Simulation summary

| Formula | Symmetry | Case | Functional | Remark | Result |
|---|---|---|---|---|---|
| Cu4In3AlO8 | C2/m | neutral O_i center, 32-atom simulation cell, with respect to the elemental phases | GAM | doubtful: it includes the strain energy of another functional's geometry | defect formation energy 0.48 eV |
| Sn2Sb3O10 | C2/m | - | DFT-r2SCAN | - | unit-cell parameter a 5.458 Å; lattice constant b 14.51 Å; cell length c 5.094 Å; calculated density 6.316 g/cm³; mean NN distance 2.039 Å; lattice angle β of the conventional cell 96.07 deg |
| β-Sn3N4 | - | - | MACE-MPA-0 (machine-learned potential) | - | E_f 0.24 eV atom⁻¹ |
| Ga8Te3Se5 | Cm | two-dimensional structure, 2 monolayers | rVV10 | doubtful | conduction band minimum below the vacuum level 4.86 eV |
| WZnAl2 | I-4m2 | - | r²SCAN+D3(BJ) | - | atomic volume 14.3 A^3/atom |
| La8PtPd5 | I-4 | Au substituting for Pd (site 1 of 2), 1 in 10 | DFT-HSE06 | - | substitution energy E_sub 0.37 eV |
| CdSbI | P21/m | - | TASK | - | calculated band-gap energy 0.69 eV |
| Sb4STe5 | Pm | - | HSE06+D3(BJ) | - | calculated largest gap near E_F 0.346 eV; calculated E_LUMO − E_HOMO 0.346 eV |
| TaNb2WC4 | R3m | - | DFT-HSE06 | - | calculated band-gap energy 0.00 eV |
| CoBiAsO5 | P-1 | - | DFT-HSE06 | - | calculated largest gap near E_F 3.934 eV; calculated E_LUMO − E_HOMO 3.934 eV; largest single-site spin moment (m_max) 2.698 Bohr magnetons |
| scheelite-type YVO4 | - | Pt_V center, substitution level 1/4 | DD-r²SCANH | - | calculated E_LUMO − E_HOMO 1.887 eV; total spin magnetic moment of the cell 1 Bohr magnetons; largest single-site spin moment (m_max) 0.431 Bohr magnetons |
| LiTlSe2 | I-42d | (110) surface plane, film thickness 6.3 Å | DFT-r2SCAN | - | surface formation energy 0.37 J m⁻² |